Ag3In2O12V3 (space group Ia-3d), temperature: 300 by Boltzmann equation in PET-MAD, on a structure that the potential relaxed and DFT didn't → MLIP-BTE fraction of phonon thermal conductivity arising from intermode tunneling at room temperature 54.66 %, MLIP-BTE ratio of four-phonon to total scattering for heat-conducting modes at room temperature 19.4 %, phonon MFP at 50% of cumulative κ_L at room temperature from the Boltzmann transport equation with an MLIP 10.2 nm, κ_lat (a axis, 300 K, MLIP-BTE) 1.19 W/m·K, phononic thermal conductivity κ_ph parallel to the crystallographic b axis at room temperature from the BTE with a machine learning potential (MLP) 1.19 W/m·K, c-axis lattice thermal conductivity at room temperature from the Boltzmann transport equation with a machine-learned potential 1.19 W/m·K
O2Ti (space group I41/amd), temperature: 300 by Boltzmann equation in PET-MAD, on a structure that the potential relaxed and DFT didn't → MLIP-BTE fraction of phonon thermal conductivity arising from intermode tunneling at room temperature 9.46 %, MLIP-BTE ratio of four-phonon to total scattering for heat-conducting modes at room temperature 14.6 %, phonon MFP at 50% of cumulative κ_L at room temperature from the Boltzmann transport equation with an MLIP 5.5 nm, κ_lat (a axis, 300 K, MLIP-BTE) 9.99 W/m·K, phononic thermal conductivity κ_ph parallel to the crystallographic b axis at room temperature from the BTE with a machine learning potential (MLP) 9.99 W/m·K, c-axis lattice thermal conductivity at room temperature from the Boltzmann transport equation with a machine-learned potential 4.79 W/m·K [measured: O2Ti (rutile, P42/mnm): thermal conductivity 8.79 W/(m K) (single crystal, in the basal plane, 291 K), thermal conductivity 12.9 W/(m K) (along c, 298 K)]
Bi2F9O6Y5 (space group Pc), temperature: 300 by Boltzmann equation in PET-MAD, on a structure that the potential relaxed and DFT didn't → MLIP-BTE fraction of phonon thermal conductivity arising from intermode tunneling at room temperature 51.00 %, MLIP-BTE ratio of four-phonon to total scattering for heat-conducting modes at room temperature 7.0 %, phonon MFP at 50% of cumulative κ_L at room temperature from the Boltzmann transport equation with an MLIP 7.5 nm, κ_lat (a axis, 300 K, MLIP-BTE) 1.24 W/m·K, phononic thermal conductivity κ_ph parallel to the crystallographic b axis at room temperature from the BTE with a machine learning potential (MLP) 1.14 W/m·K, c-axis lattice thermal conductivity at room temperature from the Boltzmann transport equation with a machine-learned potential 1.81 W/m·K
Al2AsLiS2 (space group I-4m2), temperature: 300 by Boltzmann equation in PET-MAD, on a structure that the potential relaxed and DFT didn't → MLIP-BTE fraction of phonon thermal conductivity arising from intermode tunneling at room temperature 0.26 %, MLIP-BTE ratio of four-phonon to total scattering for heat-conducting modes at room temperature 10.0 %, phonon MFP at 50% of cumulative κ_L at room temperature from the Boltzmann transport equation with an MLIP 201.9 nm, κ_lat (a axis, 300 K, MLIP-BTE) 47.61 W/m·K, phononic thermal conductivity κ_ph parallel to the crystallographic b axis at room temperature from the BTE with a machine learning potential (MLP) 47.61 W/m·K, c-axis lattice thermal conductivity at room temperature from the Boltzmann transport equation with a machine-learned potential 14.06 W/m·K
AgAl2KO4 (space group P-3m1), temperature: 300 by Boltzmann equation in PET-MAD, on a structure that the potential relaxed and DFT didn't → MLIP-BTE fraction of phonon thermal conductivity arising from intermode tunneling at room temperature 1.34 %, MLIP-BTE ratio of four-phonon to total scattering for heat-conducting modes at room temperature 5.9 %, phonon MFP at 50% of cumulative κ_L at room temperature from the Boltzmann transport equation with an MLIP 26.0 nm, κ_lat (a axis, 300 K, MLIP-BTE) 26.47 W/m·K, phononic thermal conductivity κ_ph parallel to the crystallographic b axis at room temperature from the BTE with a machine learning potential (MLP) 26.47 W/m·K, c-axis lattice thermal conductivity at room temperature from the Boltzmann transport equation with a machine-learned potential 10.61 W/m·K
CuPt2BS4 (space group P2221), temperature: 300 by Boltzmann equation in PET-MAD, on a structure that the potential relaxed and DFT didn't → MLIP-BTE fraction of phonon thermal conductivity arising from intermode tunneling at room temperature 1.02 %, MLIP-BTE ratio of four-phonon to total scattering for heat-conducting modes at room temperature 8.1 %, phonon MFP at 50% of cumulative κ_L at room temperature from the Boltzmann transport equation with an MLIP 167.3 nm, κ_lat (a axis, 300 K, MLIP-BTE) 17.66 W/m·K, phononic thermal conductivity κ_ph parallel to the crystallographic b axis at room temperature from the BTE with a machine learning potential (MLP) 9.95 W/m·K, c-axis lattice thermal conductivity at room temperature from the Boltzmann transport equation with a machine-learned potential 18.16 W/m·K
Hg3UO6 (space group R-3), temperature: 300 by Boltzmann equation in PET-OMat, on a structure that the potential relaxed and DFT didn't → MLIP-BTE fraction of phonon thermal conductivity arising from intermode tunneling at room temperature 27.16 %, MLIP-BTE ratio of four-phonon to total scattering for heat-conducting modes at room temperature 16.1 %, phonon MFP at 50% of cumulative κ_L at room temperature from the Boltzmann transport equation with an MLIP 8.6 nm, κ_lat (a axis, 300 K, MLIP-BTE) 1.07 W/m·K, phononic thermal conductivity κ_ph parallel to the crystallographic b axis at room temperature from the BTE with a machine learning potential (MLP) 1.07 W/m·K, c-axis lattice thermal conductivity at room temperature from the Boltzmann transport equation with a machine-learned potential 0.64 W/m·K
CuO (space group P4/mbm), temperature: 300 by Boltzmann equation in PET-OMat, on a structure that the potential relaxed and DFT didn't → MLIP-BTE fraction of phonon thermal conductivity arising from intermode tunneling at room temperature 2.97 %, MLIP-BTE ratio of four-phonon to total scattering for heat-conducting modes at room temperature 7.9 %, phonon MFP at 50% of cumulative κ_L at room temperature from the Boltzmann transport equation with an MLIP 25.9 nm, κ_lat (a axis, 300 K, MLIP-BTE) 9.11 W/m·K, phononic thermal conductivity κ_ph parallel to the crystallographic b axis at room temperature from the BTE with a machine learning potential (MLP) 9.11 W/m·K, c-axis lattice thermal conductivity at room temperature from the Boltzmann transport equation with a machine-learned potential 19.86 W/m·K [measured: CuO (C2/c): thermal conductivity 17.7 W/(m K) (ceramic, 310.9 K), thermal conductivity 13.5 W/(m K) (298 K)]
O5Pb2Tl2V (space group P21/m), temperature: 300 by Boltzmann equation in PET-OMat, on a structure that the potential relaxed and DFT didn't → MLIP-BTE fraction of phonon thermal conductivity arising from intermode tunneling at room temperature 29.89 %, MLIP-BTE ratio of four-phonon to total scattering for heat-conducting modes at room temperature 16.8 %, phonon MFP at 50% of cumulative κ_L at room temperature from the Boltzmann transport equation with an MLIP 6.5 nm, κ_lat (a axis, 300 K, MLIP-BTE) 0.43 W/m·K, phononic thermal conductivity κ_ph parallel to the crystallographic b axis at room temperature from the BTE with a machine learning potential (MLP) 1.17 W/m·K, c-axis lattice thermal conductivity at room temperature from the Boltzmann transport equation with a machine-learned potential 0.44 W/m·K
AlAsSZn (space group R3m), temperature: 300 by Boltzmann equation in PET-MAD, on a structure that the potential relaxed and DFT didn't → MLIP-BTE fraction of phonon thermal conductivity arising from intermode tunneling at room temperature 0.54 %, MLIP-BTE ratio of four-phonon to total scattering for heat-conducting modes at room temperature 11.3 %, phonon MFP at 50% of cumulative κ_L at room temperature from the Boltzmann transport equation with an MLIP 151.0 nm, κ_lat (a axis, 300 K, MLIP-BTE) 18.39 W/m·K, phononic thermal conductivity κ_ph parallel to the crystallographic b axis at room temperature from the BTE with a machine learning potential (MLP) 18.39 W/m·K, c-axis lattice thermal conductivity at room temperature from the Boltzmann transport equation with a machine-learned potential 19.08 W/m·K
Cu2MgO4 (space group P2/m), temperature: 300 by Boltzmann equation in PET-MAD, on a structure that the potential relaxed and DFT didn't → MLIP-BTE fraction of phonon thermal conductivity arising from intermode tunneling at room temperature 1.24 %, MLIP-BTE ratio of four-phonon to total scattering for heat-conducting modes at room temperature 8.3 %, phonon MFP at 50% of cumulative κ_L at room temperature from the Boltzmann transport equation with an MLIP 34.7 nm, κ_lat (a axis, 300 K, MLIP-BTE) 6.01 W/m·K, phononic thermal conductivity κ_ph parallel to the crystallographic b axis at room temperature from the BTE with a machine learning potential (MLP) 45.55 W/m·K, c-axis lattice thermal conductivity at room temperature from the Boltzmann transport equation with a machine-learned potential 6.70 W/m·K
CaKO4V (space group P21/c), temperature: 300 by Boltzmann equation in PET-MAD, on a structure that the potential relaxed and DFT didn't → MLIP-BTE fraction of phonon thermal conductivity arising from intermode tunneling at room temperature 37.30 %, MLIP-BTE ratio of four-phonon to total scattering for heat-conducting modes at room temperature 15.7 %, phonon MFP at 50% of cumulative κ_L at room temperature from the Boltzmann transport equation with an MLIP 4.6 nm, κ_lat (a axis, 300 K, MLIP-BTE) 1.24 W/m·K, phononic thermal conductivity κ_ph parallel to the crystallographic b axis at room temperature from the BTE with a machine learning potential (MLP) 0.94 W/m·K, c-axis lattice thermal conductivity at room temperature from the Boltzmann transport equation with a machine-learned potential 0.92 W/m·K
La2LiO6V (space group P-1), temperature: 300 by Boltzmann equation in PET-MAD, on a structure that the potential relaxed and DFT didn't → MLIP-BTE fraction of phonon thermal conductivity arising from intermode tunneling at room temperature 13.21 %, MLIP-BTE ratio of four-phonon to total scattering for heat-conducting modes at room temperature 4.3 %, phonon MFP at 50% of cumulative κ_L at room temperature from the Boltzmann transport equation with an MLIP 15.2 nm, κ_lat (a axis, 300 K, MLIP-BTE) 4.31 W/m·K, phononic thermal conductivity κ_ph parallel to the crystallographic b axis at room temperature from the BTE with a machine learning potential (MLP) 4.55 W/m·K, c-axis lattice thermal conductivity at room temperature from the Boltzmann transport equation with a machine-learned potential 1.93 W/m·K
CsGa4Na3Sb16 (space group Pm), temperature: 300 by Boltzmann equation in PET-MAD, on a structure that the potential relaxed and DFT didn't → MLIP-BTE fraction of phonon thermal conductivity arising from intermode tunneling at room temperature 26.27 %, MLIP-BTE ratio of four-phonon to total scattering for heat-conducting modes at room temperature 21.6 %, phonon MFP at 50% of cumulative κ_L at room temperature from the Boltzmann transport equation with an MLIP 6.0 nm, κ_lat (a axis, 300 K, MLIP-BTE) 0.28 W/m·K, phononic thermal conductivity κ_ph parallel to the crystallographic b axis at room temperature from the BTE with a machine learning potential (MLP) 0.85 W/m·K, c-axis lattice thermal conductivity at room temperature from the Boltzmann transport equation with a machine-learned potential 0.28 W/m·K
O5PV (space group P4/n), temperature: 300 by Boltzmann equation in PET-MAD, on a structure that the potential relaxed and DFT didn't → MLIP-BTE fraction of phonon thermal conductivity arising from intermode tunneling at room temperature 3.92 %, MLIP-BTE ratio of four-phonon to total scattering for heat-conducting modes at room temperature 8.6 %, phonon MFP at 50% of cumulative κ_L at room temperature from the Boltzmann transport equation with an MLIP 27.3 nm, κ_lat (a axis, 300 K, MLIP-BTE) 10.80 W/m·K, phononic thermal conductivity κ_ph parallel to the crystallographic b axis at room temperature from the BTE with a machine learning potential (MLP) 10.80 W/m·K, c-axis lattice thermal conductivity at room temperature from the Boltzmann transport equation with a machine-learned potential 2.52 W/m·K
LaO6Ta3 (space group P6322), temperature: 300 by Boltzmann equation in PET-MAD, on a structure that the potential relaxed and DFT didn't → MLIP-BTE fraction of phonon thermal conductivity arising from intermode tunneling at room temperature 1.73 %, MLIP-BTE ratio of four-phonon to total scattering for heat-conducting modes at room temperature 5.5 %, phonon MFP at 50% of cumulative κ_L at room temperature from the Boltzmann transport equation with an MLIP 58.6 nm, κ_lat (a axis, 300 K, MLIP-BTE) 22.56 W/m·K, phononic thermal conductivity κ_ph parallel to the crystallographic b axis at room temperature from the BTE with a machine learning potential (MLP) 22.56 W/m·K, c-axis lattice thermal conductivity at room temperature from the Boltzmann transport equation with a machine-learned potential 4.88 W/m·K